ordered Hf0.5Ti0.5Se2 in P-3m1, substitutional Sb impurity at the Ti site (SbTi), 1 out of 4 by PBE (remark: doubtful: it includes the strain energy of another functional's geometry) → substitutional energy 3.08 eV
RbLi2H3 in P-3m1, substitutional Mg impurity at the Li site (MgLi), 1 out of 8 by PBE → substitutional energy 0.90 eV
carbon (C) in Fd-3m, B substitutional (BC), 1 out of 54 by BLYP (remark: doubtful: it includes the strain energy of another functional's geometry) → substitutional energy 0.94 eV
Cu2S in Cmcm, P substituting for S, 1 in 8 by LDA (remark: doubtful: it includes the strain energy of another functional's geometry) → substitutional energy 0.79 eV
In2AlAsSb2 in P3m1, substitutional S impurity at the Sb site (SSb) (next to 1 Al and 3 In), 1 out of 8 by r2SCAN → substitutional energy -0.47 eV
Mg4GeSiO8 in P3m1, Sn substituting for Mg (site 2 of 2), 1 in 8 by PET-OMat-S (machine-learned potential) → substitutional energy 3.69 eV
Li2NbOsO6 in R3, substitutional Pt impurity at the Li site (PtLi) (site 1 of 2), 1 out of 8 by PET-OMAD-S (machine-learned potential) → substitutional energy 5.60 eV
GeSi3 in P-4m2, In substituting for Ge, 1 in 8 by PET-MAD-S 1.6 (machine-learned potential) → substitutional energy 1.03 eV
Zn3S2Se in Cm, Cl substituting for Se (site 2 of 2), 1 in 6 by PET-OMat-S (machine-learned potential) → substitutional energy 0.26 eV
Si5C in I-4m2, substitutional N impurity at the C site (NC), 1 out of 5 by PBE (remark: doubtful: it includes the strain energy of another functional's geometry) → substitutional energy -0.27 eV
Cu2Sb in P4/nmm, Sn substituting for Sb, 1 in 8 by PBEsol → substitutional energy -0.07 eV
cubic niobium stannide, substitutional Bi impurity at the Sn site (BiSn), 1 out of 8 by SevenNet-l3i5 (machine-learned potential) → substitutional energy 0.91 eV
CdHgZn2Se2S2 in Pm, substitutional Bi impurity at the Hg site (BiHg), 1 out of 4 by PBEsol (remark: doubtful) → substitutional energy 1.16 eV
half-Heusler MgCuSn, substitutional Cd impurity at the Mg site (CdMg), 1 out of 8 by r2SCAN → substitutional energy 0.64 eV
ordered In0.5Al0.5Bi in P-4m2, substitutional Ga impurity at the Al site (GaAl), 1 out of 8 by PBE (remark: doubtful: it includes the strain energy of another functional's geometry) → substitutional energy -0.06 eV
lithium metaborate (LiBO2) in P21/c, substitutional Cl impurity at the O site (ClO) (4-fold site), 1 out of 16 by SCAN (remark: doubtful: it includes the strain energy of another functional's geometry) → substitutional energy 5.04 eV
Mg17La2 in P63/mmc, substitutional In impurity at the Mg site (InMg) (12-fold site), 1 out of 34 by PBE+D3(BJ) (remark: doubtful: it includes the strain energy of another functional's geometry) → substitutional energy -0.46 eV
stannic sulfide (SnS2) in I41/amd, substitutional Br impurity at the S site (BrS), 1 out of 16 by PBE → substitutional energy -0.20 eV
MgZn5O6 in P3m1, F substituting for O (site 2 of 6), 1 in 18 by SevenNet-0 (machine-learned potential) → substitutional energy 0.23 eV
ordered Zr0.5Ti0.5Se2 in P2/m, substitutional Bi impurity at the Zr site (BiZr), doped at 1 in 4, biaxially strained by +2.4% in the (100) plane by PBE+D3(BJ) → substitutional energy 3.52 eV
ZrO2 in P42/nmc, Y substituting for Zr, 1 in 8 by r2SCAN → substitutional energy 2.48 eV
ordered Mg0.5Zn0.5Se in R-3m, substitutional P impurity at the Se site (PSe), 1 out of 26 by r2SCAN → substitutional energy 2.35 eV
BaPtP in P213, substitutional Se impurity at the P site (SeP), 1 out of 16 by LDA → substitutional energy 0.18 eV
rock salt lithium chloride, substitutional S impurity at the Cl site (SCl), 1 out of 27 by PBE+D3 (remark: doubtful: it includes the strain energy of another functional's geometry) → substitutional energy 3.51 eV
ordered Zr0.5Ti0.5Cu in Cm, substitutional Co impurity at the Cu site (CoCu) (site 1 of 3), 1 out of 12 by PBEsol → substitutional energy -0.53 eV
galena (lead sulphide), substitutional Sb impurity at the Pb site (SbPb), 1 out of 16 by LAK (remark: doubtful: it includes the strain energy of another functional's geometry) → substitutional energy 1.77 eV
PbF2 in R-3m, Se substituting for F, under -3% of biaxial strain in the (111) plane, 1 in 16 by SevenNet-0 (machine-learned potential) → substitutional energy 4.42 eV
IrO2 in P42/mnm, N substituting for O, 1 in 16 by PBEsol → substitutional energy 1.69 eV
elemental silicon (Si) in I-43m, Ga substitutional (GaSi) (site 2 of 4), 1 out of 46 by PET-OMat-S (machine-learned potential) → substitutional energy 0.47 eV
RuPd2NiGe2 in P-4m2, substitutional Mn impurity at the Ru site (MnRu), 1 out of 4 by PBE → substitutional energy -0.43 eV
Ba2ZrSnO6 in P4/mmm, substitutional Bi impurity at the Zr site (BiZr), 1 out of 4 by vdW-DF-cx (remark: doubtful: it includes the strain energy of another functional's geometry) → substitutional energy 8.99 eV
Ga4Al3As7 in Cm, Be substituting for Al (site 2 of 3), 1 in 6 by PBE (remark: doubtful) → substitutional energy 1.14 eV